Computed values

When HfCl4 adsorbed on a full inhibitor layer of butyl(dimethylamino)dimethylsilane (bound by SiMe2(nBu)(NMe2) + H* → SiC6H15* + C2H7N; 2.5 per nm²), less one molecule per cell, on OH-terminated amorphous HfO2 (6.7 OH nm⁻²) (in-plane cell area 1.19 nm²) is calculated with r²SCAN+rVV10 (remark: one patch of a glass that a learned potential made), the shortest distance from the molecule's Cl to the surface's H is 2.41 angstrom, the shortest distance from the molecule's Cl to the surface's Hf is 2.73 angstrom, the shortest distance from the molecule's Hf to the surface's O is 2.09 angstrom, the z-position of the precursor Hf relative to the top heavy atom of the undisturbed layer is -0.7 angstrom and the net molecular charge in the adsorbed state (Bader partitioning) is -0.06 e.